Within r2SCAN+rVV10, HgMoTe2 (P6_3/mmc) is found to have a density of 8.51 g/cm³ and a cohesive energy of 3.14 eV/atom.
Within r2SCAN+U+rVV10, Fe2O(NO3)4 (C2) is found to have a density of 2.52 g/cm³ and an energy above competing phases of 32 meV/atom.
Within r²SCAN, LiGaWTeO8 (P2) is found to have a density of 6.74 g/cm³, an energy above competing phases of 8 meV/atom and a cohesive energy of 5.00 eV/atom.
HfFeSi (Pnma) was studied in r²SCAN, where its density equals 9.77 g/cm³, its energy above competing phases equals -61 meV/atom, its cohesive energy equals 5.95 eV/atom and its states at Fermi level equals 0.20 per eV per atom.
TiIrGe (Pnma) was studied in r²SCAN, where its density equals 11.37 g/cm³, its energy above competing phases equals -74 meV/atom, its cohesive energy equals 6.01 eV/atom and its states at Fermi level equals 0.77 per eV per atom.
Within r2SCAN+D4, TiO(TeO3) (Pnma) is found to have a density of 4.74 g/cm³ and an energy above competing phases of 45 meV/atom.
Within r²SCAN, Y2HfO5 (C2/c) is found to have a density of 6.65 g/cm³, an energy above competing phases of 79 meV/atom and a cohesive energy of 7.40 eV/atom.
Within r²SCAN, TiV2O7 (C2/m) is found to have a density of 3.65 g/cm³, an energy above competing phases of 59 meV/atom and a cohesive energy of 6.08 eV/atom.
Within r²SCAN, CsTlP2S6 (Pmmn) is found to have a density of 3.45 g/cm³, an energy above competing phases of 2 meV/atom and a cohesive energy of 3.34 eV/atom.
Sc3Zr7W2N12 (C2/m) was studied in r²SCAN, where its density equals 7.88 g/cm³ and its states at Fermi level equals 0.27 per eV per atom.
Within r²SCAN, Cd2ZnBeS4 (Pc) is found to have a density of 4.30 g/cm³, an energy above competing phases of 19 meV/atom and a cohesive energy of 3.33 eV/atom.
sulphuryl fluoride (SO2F2) (Fmm2) was studied in r2SCAN+rVV10, where its density equals 2.48 g/cm³, its energy above competing phases equals -81 meV/atom and its cohesive energy equals 3.78 eV/atom.
Within r²SCAN, Ba9W7O27 (R-3m) is found to have a density of 8.23 g/cm³, an energy above competing phases of 45 meV/atom and a states at Fermi level of 0.15 per eV per atom.
Within r²SCAN, Th2Tc3CoSi4 (Ccce) is found to have a density of 8.96 g/cm³, an energy above competing phases of 8 meV/atom, a cohesive energy of 6.12 eV/atom and a states at Fermi level of 0.65 per eV per atom.
Within r²SCAN, Sc2Hf2ZrCoNi4Sn5 (C2) is found to have a density of 8.24 g/cm³, an energy above competing phases of 31 meV/atom, a cohesive energy of 5.01 eV/atom and a states at Fermi level of 0.42 per eV per atom.
Within r²SCAN, Sr4NiOsO8 (Cmmm) is found to have a density of 6.34 g/cm³, an energy above competing phases of -2 meV/atom, a cohesive energy of 5.40 eV/atom and a states at Fermi level of 0.14 per eV per atom.
Within r2SCAN+U, copper(I) vanadate (Cu3VO4) (I-42m) is found to have a density of 5.40 g/cm³.
Mn9CoAl10 (P4/m) was studied in r²SCAN, where its density equals 4.99 g/cm³, its energy above competing phases equals 28 meV/atom, its cohesive energy equals 3.81 eV/atom and its states at Fermi level equals 0.46 per eV per atom.
Within r²SCAN, Cu3SeI2 (Imm2) is found to have a density of 5.84 g/cm³, an energy above competing phases of 27 meV/atom, a cohesive energy of 2.98 eV/atom and a states at Fermi level of 0.56 per eV per atom.
Experiment gives Cu2MgSiSe4 (Pmn21) a density of 4.676 g/cm³ (orthorhombic, single crystal, calculated from X-ray cell). wurtzite-stannite Cu2MgSiSe4 was studied in r2SCAN+rVV10, where its density equals 4.74 g/cm³, its energy above competing phases equals 21 meV/atom and its cohesive energy equals 3.83 eV/atom.
PbPtSnO6 (P4_2nm) was studied in r2SCAN+rVV10, where its density equals 9.32 g/cm³, its energy above competing phases equals 55 meV/atom and its cohesive energy equals 4.51 eV/atom.
Ba2Ca13Pt6In3 (C2/m) was studied in PBEsol, where its density equals 5.71 g/cm³, its energy above competing phases equals 18 meV/atom and its states at Fermi level equals 0.40 per eV per atom.
Ti2SiC (P6_3/mmc) was studied in r²SCAN, where its density equals 4.39 g/cm³, its energy above competing phases equals 34 meV/atom, its cohesive energy equals 6.27 eV/atom and its states at Fermi level equals 0.36 per eV per atom.
Within r²SCAN, Ca10As2S7 (C2/m) is found to have a density of 2.76 g/cm³, an energy above competing phases of 29 meV/atom and a cohesive energy of 4.63 eV/atom.
RbInW2O8 (C2/c) was studied in r²SCAN, where its density equals 6.88 g/cm³, its energy above competing phases equals 12 meV/atom and its cohesive energy equals 5.74 eV/atom.
Within r²SCAN, TlTi5O4Te2 (P4/mmm) is found to have a density of 6.16 g/cm³, an energy above competing phases of 34 meV/atom, a cohesive energy of 5.51 eV/atom and a states at Fermi level of 0.52 per eV per atom.
Within r2SCAN+U+rVV10, Li2Ni5O6 (R-3m) is found to have a density of 5.87 g/cm³ and an energy above competing phases of 28 meV/atom.
Within r2SCAN+rVV10, SrAg2SiSe4 (I222) is found to have a density of 5.47 g/cm³, an energy above competing phases of -2 meV/atom and a cohesive energy of 3.85 eV/atom.
Within r²SCAN, Ti48Si15I (P-6m2) (no spin) is found to have a density of 4.74 g/cm³, a cohesive energy of 5.04 eV/atom and a states at Fermi level of 0.868 per eV per atom.
Experimentally, CdCO3 (R-3c) has a density of 5.026 g/cm³ (hexagonal). Within r²SCAN, otavite (cadmium carbonate) (R-3c) is found to have a density of 4.98 g/cm³, an energy above competing phases of -186 meV/atom and a cohesive energy of 4.95 eV/atom.
Within r²SCAN, Nb7Pd4Pt12Au4 (C2/m) is found to have a density of 16.22 g/cm³, an energy above competing phases of 9 meV/atom, a cohesive energy of 5.90 eV/atom and a states at Fermi level of 0.47 per eV per atom.
Within PBEsol, YbNi4Si (Cmmm) is found to have a density of 9.28 g/cm³ and a states at Fermi level of 0.86 per eV per atom.